rhombohedral In2O4Pb (R-3m); DFT-LDA; electronic DOS in a window of about ±0.2 eV centered on the Fermi energy: 0.144 states/eV per atom
monoclinic Co3FePd (P21/m); GGA-PBEsol; electronic DOS in a window of about ±0.2 eV centered on the Fermi energy: 0.865 states/eV per atom; spin polarization near EF: -67.68 %; largest single-site spin moment (m_max): 2.733 μ_B
orthorhombic SeTe3Ti (Ama2); mTASK; electronic DOS in a window of about ±0.2 eV centered on the Fermi energy: 0.123 states/eV per atom
rhombohedral GaNTi2 (R-3m); GGA-PBEsol; electronic DOS in a window of about ±0.2 eV centered on the Fermi energy: 0.430 states/eV per atom; average vF: 3.155 10⁵ m/s; shear modulus (VRH average): 103.5 GPa; isotropic Young's modulus in the Voigt–Reuss–Hill (VRH) scheme: 257.3 GPa; elastic stiffness c11: 322.8 GPa; elastic stiffness c12: 79.70 GPa
In2Ga3N2Sb3 (R3m); GAM; electronic DOS in a window of about ±0.2 eV centered on the Fermi energy: 0.203 states/eV per atom
trigonal Co2Pt (P-3m1); DFT-LDA; electronic DOS in a window of about ±0.2 eV centered on the Fermi energy: 0.860 states/eV per atom; average vF: 4.024 10⁵ m/s; spin polarization near EF: -57.36 %; largest single-site spin moment (m_max): 1.737 μ_B
beta1-Cu3Al (Fm-3m), +1% uniaxial strain along [111], other dimensions held; GGA-PBEsol; electronic DOS in a window of about ±0.2 eV centered on the Fermi energy: 0.268 states/eV per atom; average vF: 11.75 10⁵ m/s; elastic strain energy: 1.024 meV/atom; uniaxial stress σ (positive in tension): 2.899 GPa
tetragonal BiMgZr (P4/nmm); r²SCAN; electronic DOS in a window of about ±0.2 eV centered on the Fermi energy: 0.300 states/eV per atom; shear modulus (VRH average): 37.61 GPa; isotropic Young's modulus in the Voigt–Reuss–Hill (VRH) scheme: 95.07 GPa; elastic stiffness c11: 106.2 GPa; elastic stiffness c12: 51.10 GPa; elastic stiffness c13: 37.80 GPa